{"formula": "HfZrO4", "sg": "Pc", "case": "S on O's site, polar orthorhombic phase, Hf and Zr in alternate (001) planes, charge -1, at a 3-fold site of O, C1 symmetry", "xc": "HSE06 at r2SCAN's lattice", "mean separation of the defect's sulfur atom from 2 neighbouring zirconium atoms [Å]": 2.391}